CaInSn2 (space group P4/mmm) / DFT (PBEsol) / net magnetization 0.00 Bohr magnetons per atom
Mg(SCN)2 (space group Pnnm, no. 58) / DFT (r2SCAN) / net magnetization 0.00 Bohr magnetons per atom
BaBiTe3 (space group P4/nmm) / r2SCAN+rVV10 / net magnetization 0.00 Bohr magnetons per atom
CaB3C3 (space group P-62m, no. 189) / r2SCAN+rVV10 / net magnetization 0.00 Bohr magnetons per atom